[r²SCAN + spin-orbit coupling] GdLaN2 [#166]: orbital moment μL of Gd for spins parallel to the c axis = 0.011 μ_B, orbital moment μL of Gd for spins parallel to the a axis = 0.010 μ_B
[r²SCAN + spin-orbit coupling] Cr2FeCsO8 [#12]: Fe orbital moment for magnetization along [101] = 0.014 μ_B, Fe orbital moment for magnetization along the b axis = 0.013 μ_B
[r²SCAN + spin-orbit coupling] Ni5CoFe2 [#55]: orbital moment μL of Fe for spins parallel to the a axis = 0.050 μ_B, Fe orbital moment for magnetization along the b axis = 0.050 μ_B, Co orbital moment for magnetization along the b axis = 0.066 μ_B
[r²SCAN + spin-orbit coupling] Rb4RhO4 [I4/m]: orbital moment μL of Rh for spins parallel to the c axis = 0.002 μ_B, orbital moment μL of O for spins parallel to the c axis = 0.010 μ_B, Rh orbital moment for magnetization along [−0.40 1 0] = 0.096 μ_B, O orbital moment for magnetization along [−0.40 1 0] = 0.000 μ_B
[r²SCAN + spin-orbit coupling] Ti3CoIr2 [P4/mmm]: Co orbital moment for magnetization along [110] = 0.044 μ_B, Ir orbital moment for magnetization along [110] = 0.011 μ_B
[r²SCAN + spin-orbit coupling] Ag2Cr2SiS6 [C2/m]: Cr orbital moment for magnetization along [1 0 −0.12] = -0.016 μ_B, Cr orbital moment for magnetization along the b axis = -0.018 μ_B
[r²SCAN + spin-orbit coupling] Co2FeTi3 [#164]: orbital moment μL of Fe for spins parallel to the c axis = 0.021 μ_B, orbital moment μL of Fe for spins parallel to the a axis = 0.021 μ_B
[r²SCAN + spin-orbit coupling] Sn4RhMn [#97]: orbital moment μL of Mn for spins parallel to the c axis = 0.024 μ_B, orbital moment μL of Rh for spins parallel to the c axis = 0.029 μ_B, orbital moment μL of Mn for spins parallel to the a axis = 0.021 μ_B, orbital moment μL of Rh for spins parallel to the a axis = 0.036 μ_B
[r²SCAN + spin-orbit coupling] FeMnSi [#62]: Mn orbital moment for magnetization along the b axis = 0.025 μ_B, Fe orbital moment for magnetization along the b axis = 0.053 μ_B, orbital moment μL of Mn for spins parallel to the c axis = 0.021 μ_B, orbital moment μL of Fe for spins parallel to the c axis = 0.048 μ_B
[r²SCAN + spin-orbit coupling] InFeNa2O4 [#10]: Fe orbital moment for magnetization along the b axis = 0.016 μ_B, Fe orbital moment for magnetization along [1 0 −0.13] = 0.017 μ_B
[r²SCAN + spin-orbit coupling] Al3FeNb2 [#194]: orbital moment μL of Fe for spins parallel to the a axis = 0.078 μ_B
[r²SCAN + spin-orbit coupling] AlMnAg2Se4 [#82]: orbital moment μL of Mn for spins parallel to the c axis = 0.018 μ_B, orbital moment μL of Se for spins parallel to the c axis = 0.010 μ_B, orbital moment μL of Mn for spins parallel to the a axis = 0.022 μ_B, orbital moment μL of Se for spins parallel to the a axis = 0.011 μ_B
[r²SCAN + spin-orbit coupling] PtPd2Ni4 [#65]: orbital moment μL of Pd for spins parallel to the a axis = 0.025 μ_B, orbital moment μL of Pt for spins parallel to the a axis = 0.076 μ_B, orbital moment μL of Pd for spins parallel to the c axis = 0.023 μ_B, orbital moment μL of Pt for spins parallel to the c axis = 0.078 μ_B
[r²SCAN + spin-orbit coupling] PtRhFeMo [#119]: orbital moment μL of Mo for spins parallel to the c axis = 0.016 μ_B, orbital moment μL of Fe for spins parallel to the c axis = 0.056 μ_B, orbital moment μL of Rh for spins parallel to the c axis = 0.004 μ_B, orbital moment μL of Mo for spins parallel to the a axis = 0.005 μ_B, orbital moment μL of Fe for spins parallel to the a axis = 0.060 μ_B
[r²SCAN + spin-orbit coupling] CaFe2Ge2 [C2/m]: Fe orbital moment for magnetization along the b axis = 0.061 μ_B, Ge orbital moment for magnetization along the b axis = 0.002 μ_B, Fe orbital moment for magnetization along [0.58 0 1] = 0.060 μ_B, Ge orbital moment for magnetization along [0.58 0 1] = 0.003 μ_B
[r²SCAN + spin-orbit coupling] PtPd2Ir [#99]: orbital moment μL of Ir for spins parallel to the c axis = 0.104 μ_B, orbital moment μL of Pt for spins parallel to the c axis = 0.027 μ_B, orbital moment μL of Ir for spins parallel to the a axis = 0.069 μ_B, orbital moment μL of Pt for spins parallel to the a axis = 0.045 μ_B
[r²SCAN + spin-orbit coupling] Mn4TaSc [#160]: orbital moment μL of Sc for spins parallel to the c axis = -0.008 μ_B, orbital moment μL of Ta for spins parallel to the c axis = -0.019 μ_B, orbital moment μL of Sc for spins parallel to the a axis = -0.014 μ_B, orbital moment μL of Ta for spins parallel to the a axis = -0.036 μ_B
[r²SCAN + spin-orbit coupling] Pd2Rh5Mn [#139]: Mn orbital moment for magnetization along [1 −1 0] = 0.029 μ_B, Pd orbital moment for magnetization along [1 −1 0] = 0.016 μ_B, orbital moment μL of Mn for spins parallel to the c axis = 0.024 μ_B, orbital moment μL of Pd for spins parallel to the c axis = 0.016 μ_B
[r²SCAN + spin-orbit coupling] Ni3CrLa2As4 [#115]: orbital moment μL of La for spins parallel to the c axis = -0.005 μ_B, orbital moment μL of Cr for spins parallel to the c axis = -0.016 μ_B, orbital moment μL of La for spins parallel to the a axis = -0.004 μ_B, orbital moment μL of Cr for spins parallel to the a axis = -0.013 μ_B
[r²SCAN + spin-orbit coupling] CoLa2CaBa [#123]: orbital moment μL of Ca for spins parallel to the c axis = 0.003 μ_B, orbital moment μL of Co for spins parallel to the c axis = 0.039 μ_B, orbital moment μL of Ca for spins parallel to the a axis = 0.000 μ_B, orbital moment μL of Co for spins parallel to the a axis = 0.045 μ_B
[r²SCAN + spin-orbit coupling] Ni2Pd [I4/mmm]: orbital moment μL of Pd for spins parallel to the c axis = 0.026 μ_B
[r²SCAN + spin-orbit coupling] Pt5Rh6Co [#71]: Co orbital moment for magnetization along the b axis = 0.041 μ_B, orbital moment μL of Co for spins parallel to the c axis = 0.057 μ_B
[r²SCAN + spin-orbit coupling] PtFe2Cr [#139]: orbital moment μL of Fe for spins parallel to the c axis = 0.060 μ_B, orbital moment μL of Cr for spins parallel to the a axis = -0.001 μ_B, orbital moment μL of Fe for spins parallel to the a axis = 0.063 μ_B
[r²SCAN + spin-orbit coupling] FeTaB3 [#63]: Ta orbital moment for magnetization along [1 0.02 0] = -0.007 μ_B, Fe orbital moment for magnetization along [1 0.02 0] = 0.047 μ_B